Simulation summary

Compound & Space group & System & Method & Remark & Result \\
\hline
amorphous-phase Ga2O3 & - & Ga atom (bonded to 5 O; 3.99 Å from the defect) at an O vacancy (charge 0; the missing O was bonded to 4 Ga; nearest metals Ga at 1.4 Å, Ga at 2.0 Å, Ga at 2.1 Å, Ga at 2.2 Å and Ga at 3.4 Å) & HSE06 on r²SCAN geometries & such values missed their lab check; a learned potential made the glass & ⁷¹Ga quadrupole coupling C_Q (eQV_zz/h) -24.1 MHz \\
the reaction cyclo[C(CH2CH3)(O)CHCHCHCH]* → cyclo[C(CH2CH3)(O)CHCCHCH]* + H* on Ir(211) & - & - & optB88-vdW//rev-vdW-DF2 & the same calculation in rev-vdW-DF2 missed its lab check & energy barrier for the surface reaction from the adsorbed initial state 1.07 eV \\
GeSi3 & P-4m2 & Hf on Ge's site, an ordered alloy & r2SCAN meta-GGA & may be far off, from a poor partition & hafnium Bader net charge at a total defect charge of 0 1.51 e \\
amorphous In-Ga-Zn oxide (In:Ga:Zn = 1:3:2) & - & Ga atom (bonded to 4 O; 3.96 Å from the defect) at interstitial H (charge -1; as a hydroxyl; nearest metals Ga at 2.3 Å, Zn at 2.6 Å, Ga at 2.7 Å, Zn at 2.9 Å and Zn at 3.3 Å) & r2SCAN meta-GGA & such values missed their lab check; a learned potential made the glass; metals trap two of the electrons, and in HSE06 such forms are almost never as stable as charge +1 & ⁷¹Ga quadrupole coupling C_Q (eQV_zz/h) 17.4 MHz; quadrupolar asymmetry 0.68 \\
CrCp2 adsorbed on α-cristobalite SiO2(101) with 4.9 single silanols per nm² & - & coverage 0.61 per nm², intact & RPBE-D3//r²SCAN+rVV10 & the same calculation in r2SCAN+rVV10 missed its lab check & adsorption energy, negative when adsorption is favourable -0.66 eV \\
acetone adsorbed on TiN(111), with a full layer of O in the places of the next N & - & undissociated, 1.08 molecules/nm² & rev-vdW-DF2 & an idealized termination; a bond of the surface opens & minimum O-Ti distance between adsorbate O and surface Ti 1.97 Å \\
aqueous cleavage of the Si-C bond of Si(OH)3-CH2SiH3 (a cluster model of SiC or SiCO) by F⁻ with NH4⁺ & - & 1 M pre-complexed etchant, +3 explicit H2O, associative route & ωB97M-V/SMD//B3LYP-D4 & this method missed its lab check; the change with temperature is unreliable & free energy of activation ΔG_act (80 °C, max. rise from reactants or any prior minimum) 147.9 kJ/mol; log10(k_Eyring/s⁻¹) per bond at 80 °C with 1 mol/L pre-associated etchant -9.0 \\
wz-Al0.75Sc0.25N alloyed with As at an anion fraction of 2.08% & - & stress-free, Al36Sc12N47As SQS supercell, one configuration & DFT-LDA & the same calculation in r2SCAN+rVV10 missed its lab check & kt² 17.2 % \\
gas-phase reaction MoF6 + H2O → MoF5(OH) + HF & - & - & transition-state theory on ωB97M(2)//PBE0-D3(BJ) & not checked against measurements; the barrier from the reactants' complex may be much higher & log10 k_eff (s⁻¹) per molecule at 100 Pa co-reactant pressure and 200 °C -5.2; log10 k_eff (s⁻¹) per molecule at 100 Pa co-reactant pressure and 300 °C -3.8; log10 k_eff (s⁻¹) per molecule at 100 Pa co-reactant pressure and 400 °C -2.8 \\
O vacancy with added H near the interface of amorphous Al2O3 on β-Ga2O3(-201) & - & 1.1 Å from interface 1 on the amorphous Al2O3 side & HSE06 hybrid DFT & one site in one model; not checked against measurements & binding energy E_b referenced to an isolated H atom, positive for a bound state, with the defect charge unchanged at +1 3.73 eV; binding energy (positive if bound) relative to a free H atom (Fermi level at the CBM of β-Ga2O3) 2.85 eV \\
BN & F-43m & As on B's site, charge +1, 1 unpaired electron, no free-carrier scattering, 1e20 defects/cm³ & HSE06 (partly with r²SCAN force constants) + T-matrix and Boltzmann transport & the same calculation in r2SCAN missed its lab check on dopants that give free carriers; the defect's scattering is probably a little low; leaves out scattering by the defect's spin or reorientation; from a small supercell, whose images affect the defect strongly & lattice contribution to the thermal conductivity at 200 K 506 W/m·K; lattice contribution to the thermal conductivity at 400 K 291 W/m·K; lattice contribution to the thermal conductivity at 600 K 253 W/m·K \\
CH3NH2* → CH3NH* + H* on the Sc/Si-terminated ScSi(010) surface (lattice constants c < a < b) & - & - & r²SCAN+rVV10//rev-vdW-DF2 & the same calculation in rev-vdW-DF2 missed its lab check & apparent activation energy relative to the gas-phase reactant -0.18 eV \\
cyclo[C(CHCH3)CHCHCHCH]* on Ru(10-11) & - & - & rev-vdW-DF2 & this method missed its lab check on binding energies & Gibbs adsorption energy within the harmonic approximation at 200 °C and 10 Pa -2.57 eV; Gibbs adsorption energy within the harmonic approximation at 300 °C and 10 Pa -2.26 eV; Gibbs adsorption energy within the harmonic approximation at 400 °C and 10 Pa -1.96 eV \\
disilicon dinitride oxide & Cmc2_1 & N–O defect pair (N_O–O_N), charge state 0, C1 symmetry & PBEsol at r²SCAN's lattice & - & mean N–Si distance (defect N to 2 Si neighbours) 1.620 Å; mean O–Si distance (defect O to 2 Si neighbours) 1.740 Å \\
gas-phase reaction Al(CH3CH(CH2)CH3)2F → Al(CH3CH(CH2)CH3)(CH3)F + CH3CHCH2 & - & - & r²SCAN-D4//PBE0-D3(BJ) & not checked against measurements & molar enthalpy of reaction at 298 K 77.0 kJ/mol \\
amorphous In-Ga-Zn-O (In:Ga:Zn = 3:1:2) & - & O atom (neighbours Zn at 1.97 Å (which has 5 O), In at 2.10 Å (5 O), In at 2.18 Å (5 O), In at 2.27 Å (5 O); 2.55 Å from the defect) at an O vacancy holding one H (charge +1; as H on metal; the missing O was bonded to 4 In; nearest metals In at 2.1 Å, In at 2.3 Å, In at 2.3 Å, In at 2.5 Å and Ga at 3.5 Å) & r²SCAN ΔSCF & not checked against measurements; a learned potential made the glass; without the cell's charged background, about 0.2 eV higher per unit of positive charge & O 1s core-level binding energy shift relative to the O average in the defect-free film 0.14 eV \\
amorphous-phase InGaZnO4 & - & O atom (bonded to 3 In; to 2 In and 1 Zn without the defect; 2.03 Å from the defect) at an O vacancy (charge +2; the missing O was bonded to 3 In; nearest metals In at 2.1 Å, In at 2.2 Å, In at 2.2 Å, Zn at 3.0 Å and In at 3.2 Å) & r2SCAN meta-GGA & not checked against measurements; a learned potential made the glass; without the cell's charged background, about 0.2 eV higher per unit of positive charge; with the core hole its sign may differ & initial-state O 1s core-level shift (CLS) from the mean O binding energy in the defect-free film -0.55 eV; O 1s binding energy shift in the initial-state approximation, relative to the same atom without the defect 0.39 eV \\
amorphous In-Ga-O with In:Ga = 1:5 & - & Ga atom (neighbours O at 1.89, 1.92, 2.02 and 2.04 Å; nearest metal Ga at 3.08 Å; 1.86 Å from the defect) with the most spin in its sphere at an O vacancy (charge +1; the missing O was bonded to 1 In and 2 Ga; nearest metals Ga at 1.9 Å, In at 2.2 Å, Ga at 2.4 Å, Ga at 3.4 Å and Ga at 3.7 Å) & HSE06 on r²SCAN geometries & not checked against measurements; a learned potential made the glass; this method's Ga and In couplings were 30 to 70% too small in two measured radicals; the isotropic part lacks core polarization; this form is never the stable one in HSE06 & ⁶⁹Ga isotropic HFC constant 2026 MHz; ⁶⁹Ga hyperfine tensor eigenvalue closest to zero 1968 MHz; principal ⁶⁹Ga HFCC (middle in magnitude) 1971 MHz; principal ⁶⁹Ga HFCC (largest in magnitude) 2140 MHz \\
an adlayer of CN on Ni-terminated δ-Ni2Si(100) (axes b < a < c) & - & 1.05 nm² cell & rev-vdW-DF2 & the surface itself rearranges; at best metastable in rev-vdW-DF2; may be far too high, as forms that rebuild the surface were set aside & electron work function at a surface coverage of 11.5 nm⁻² 8.25 eV; average QTAIM (Bader) charge per adsorbate at 11.5 nm⁻² -0.94 e \\
amorphous Ga-Zn-O with Ga:Zn = 1:2 & - & O atom (of a hydroxyl; neighbours Ga at 1.86 Å (which has 5 O), Zn at 2.17 Å (4 O), Zn at 2.28 Å (4 O); H at 0.993 Å; 0.99 Å from the defect) at interstitial H (charge -1; as a hydroxyl; nearest metals Ga at 2.4 Å, Zn at 2.5 Å, Zn at 2.5 Å, Zn at 2.6 Å and Zn at 3.0 Å) & r2SCAN meta-GGA & not checked against measurements; a learned potential made the glass; it may ionize in a larger cell; metals trap two of the electrons, and in HSE06 such forms are almost never as stable as charge +1; without the cell's charged background, about 0.2 eV higher per unit of positive charge; with the core hole its sign may differ & initial-state O 1s core-level shift (CLS) from the mean O binding energy in the defect-free film -0.16 eV; O 1s binding energy shift in the initial-state approximation, relative to the same atom without the defect 0.02 eV \\
gas-phase reaction SiCl3(CH2CH2CH3) + SiH3NHSiH3 → SiCl2(N(SiH3)2)(CH2CH2CH3) + HCl & - & second reactant: a molecular model of an imide bridge; surface modeled: silicon nitride & ωB97X-D3(BJ) & - & length of the newly formed Si–N bond in the first product 1.70 Å; BO_Mayer(Si–N) of the new bond in product 1 1.15; Hirshfeld charge q(Si) at the first product's reaction site 0.40 e; length of the new hydrogen–chlorine bond in the second reaction product 1.28 Å; Mayer bond order of the new H-Cl bond in the second product 0.99 \\
decomposition of chemisorbed or physisorbed AlH(CH3)2 to surface-bound Al(CH3)2 and H on Al/Sc-terminated Al3Sc(111) & - & - & rev-vdW-DF2 & this method puts whole depositions too far uphill & reaction energy with each species adsorbed separately -0.30 eV \\
a free-standing (110) film of 6 cation layers cut from tetragonal (P42/nmc) HfO2 & - & indexed on a 3.6 × 3.6 × 5.2 Å cell, with 2 × (O replaced by NH) on each face per 26 Å² cell & r²SCAN+rVV10 & not checked against measurements; it may have no barrier to the lower form; only metastable & surface energy γ (mean of both faces, relative to the crystal and free NH3 and H2O at 0 K) 3.49 J/m^2; energy above the monoclinic bulk (space group P21/c), with NH3 and H2O referenced to the free molecules at 0 K 1070.9 meV per cation; E − E_min (E_min: lowest energy found for this film) 136 meV per cation \\
uncovered (111) face of CoSi2 with a terminal silicon–cobalt–silicon trilayer & - & surface Co atom (bonded to 7 Si, and to Ge of the adsorbate; 0.4 Å below the adsorbate-free surface's top heavy atom) beside reacted GeCl4 (split into Cl3Ge (on Co and Si) and Cl (on Co and Si)), adsorbed at an areal density of 0.91/nm² & RPBE ΔSCF on r²SCAN+rVV10 geometries & its lab check passed, but had no case like this; other products may be lower & Co 2p3/2 core-level shift with respect to the substrate line 0.13 eV \\
the aqueous cleavage of the V-O bond of VO(OH)2-OVO(OH)2 (a cluster model of V2O5) by OH⁻ & - & 3 further explicit waters, etchant at 1 mol/L, hydrolysis & B3LYP-D4/C-PCM & this method missed its lab check; the metal has fewer neighbors than in many solids, so may react far more easily than its film; the metal may hold too few waters; ωB97M-V's barriers on metals are below measured ones; forms with a further bridge, which can be much lower, were left out & G(top) − G(bottom) at 25 °C for the two points that set the ωB97M-V barrier 48.5 kJ/mol \\
CH2* dissociation to CH* + H* on Si-terminated IrSi(011) (cell axes ordered b < a < c) & - & - & rev-vdW-DF2 & this method missed its lab check & energy barrier for the surface reaction from the adsorbed initial state 1.20 eV \\
Sn-doped polar orthorhombic (Pca2_1) ZrO2 with Sn on 6.25% of the cation sites and uncompensated vacancies on 3.12% of the O sites & - & stress-free, Zr30Sn2O62 SQS supercell, one configuration & HSE06 hybrid DFT & not checked against measurements & tr(ε^S)/3 (static, relative) 25.8; mean electronic dielectric constant 4.84; clamped static relative permittivity along a (long axis) 22.2; ε_22^S (static) 27.2; static dielectric constant along the polar c axis at fixed strain 28.1 \\
Mo (110), bare & - & reaction MoO2Cl2 → MoO2Cl2* (between the inhibitors) at a full inhibitor layer of butanoic acid (bound by nPrCOOH → C4H7O* + O* + ½ H2; 3.9 per nm²), in-plane cell area 1.54 nm², pressure of the gas 10 Pa & transition-state theory on rev-vdW-DF2//r²SCAN+rVV10 & not checked against measurements; a lower path may exist; from a constrained structure, not a true saddle; the inhibitors move aside, over an unknown barrier; the top may be a constrained point on the way into the layer; with estimated vibrations & log10 of net reaction events per site per second at 250 °C, disregarding competing reactions -0.3; log10 of net reaction events per site per second at 400 °C, disregarding competing reactions -1.4; log10 of net reaction events per site per second at 550 °C, disregarding competing reactions -3.7 \\
ReAl6 & Cmcm & r2SCAN cell and atomic positions, with c > a > b & r²SCAN+SOC & - & average Fermi velocity 5.86 ×10⁵ m/s \\
monoclinic zirconium(IV) oxide & - & Re-on-Zr substitution (Re_Zr), total magnetic moment 1 μB for q = +2 and 2 μB for q = +1 & DD-r²SCAN & such values missed their lab check & classical (Franck-Condon) emission energy for radiative electron capture at charge +2 2.74 eV; vertical excitation energy from the defect level to the CBM, initial charge state +1 4.77 eV \\
Te on S's site in free-standing monolayer 1T-SnS2 & - & - & r²SCAN+rVV10 & not checked against measurements & E_form of the neutral defect relative to elemental solid Te and α-S 0.80 eV \\
a 3-atom Ag cluster on bare MgO(100) & - & lowest form found, unreacted with the surface & DFT (PBEsol) & the same calculation in r2SCAN+rVV10 missed its lab check & binding energy per atom relative to isolated adatoms (positive = bound) 0.86 eV; energy to remove one atom from the cluster as an isolated adatom 0.90 eV; per-atom energy with the bulk metal as zero 1.60 eV; average energy per atom needed to remove all atoms of the cluster from the surface to vacuum as free atoms 1.49 eV \\